Q: What does CCSD(T)//PBE0-D3(BJ) give for the gas-phase reaction Y(MeCp)3 → Y(MeCp)2 + MeCp (remark: not checked against measurements; the program warned about an electronic state)?
A: The bond dissociation energy at 298 K (as an enthalpy) is 397.0 kJ/mol.

Task: estimate the ωB97M-V//PBE0-D3(BJ) in PySCF result for the gas-phase reaction HfH2 → HfH + H (remark: not checked against measurements; spin-contaminated; spin-orbit coupling is treated only roughly).
Answer: bond dissociation energy at 298 K (as an enthalpy) 286.3 kJ/mol

Task: estimate the CCSD(T)//PBE0-D3(BJ) result for the gas-phase reaction Ti(NMe2)3(SMe) → Ti(NMe2)3 + SMe (remark: not checked against measurements).
Answer: bond dissociation energy at 298 K (as an enthalpy) 343.3 kJ/mol

Task: estimate the ωB97M(2)//PBE0-D3(BJ) result for the gas-phase reaction ScBr3 → ScBr2 + Br (remark: not checked against measurements).
Answer: bond dissociation energy at 298 K (as an enthalpy) 426.7 kJ/mol

Q: What does r²SCAN-D4//PBE0-D3(BJ) give for the gas-phase reaction Y(SiMe3)3 → Y(SiMe3)2 + SiMe3 (remark: not checked against measurements)?
A: The bond dissociation energy at 298 K (as an enthalpy) is 199.9 kJ/mol.

Task: estimate the r²SCAN-D4//PBE0-D3(BJ) result for the gas-phase reaction ReCp(C2Me2)(CO)2 → ReCp(CO)2 + butyne (C2Me2: 2-butyne, butyne: 2-butyne) (remark: not checked against measurements).
Answer: bond dissociation energy at 298 K (as an enthalpy) 214.4 kJ/mol

Task: estimate the ωB97M-V//PBE0-D3(BJ) result for the gas-phase reaction ScCp2(SMe) → ScCp2 + SMe (remark: not checked against measurements).
Answer: bond dissociation energy at 298 K (as an enthalpy) 339.8 kJ/mol, ΔG_r at 298 K and 1 bar 285 kJ/mol, ΔG_r at 500 K and 1 bar 249 kJ/mol and ΔG_r at 700 K and 1 bar 212 kJ/mol

Q: What does r²SCAN-D4//PBE0-D3(BJ) give for the gas-phase reaction SiH3(NEt2) → SiH2(NEt2) + H?
A: The bond dissociation energy at 298 K (as an enthalpy) is 350.5 kJ/mol.

Q: What does r²SCAN-D4//PBE0-D3(BJ) give for the gas-phase reaction MnCl(CO)5 → MnCl(CO)4 + CO (remark: this method missed its lab check)?
A: The bond dissociation energy at 298 K (as an enthalpy) is 126.4 kJ/mol.

Q: What does r²SCAN-D4//PBE0-D3(BJ) give for the gas-phase reaction WMe5 → WMe4 + Me?
A: The bond dissociation energy at 298 K (as an enthalpy) is 155.1 kJ/mol.

Task: estimate the ωB97M-V//PBE0-D3(BJ) result for the gas-phase reaction MoCl2(NH2)3 → MoCl2(NH2)2 + NH2 (remark: not checked against measurements).
Answer: bond dissociation energy at 298 K (as an enthalpy) 259.7 kJ/mol, ΔG_r at 298 K and 1 bar 203 kJ/mol, ΔG_r at 500 K and 1 bar 166 kJ/mol and ΔG_r at 700 K and 1 bar 129 kJ/mol

Task: estimate the CCSD(T)//PBE0-D3(BJ) result for the gas-phase reaction RuCpCl(CO)2 → RuCpCl(CO) + CO.
Answer: bond dissociation energy at 298 K (as an enthalpy) 145.9 kJ/mol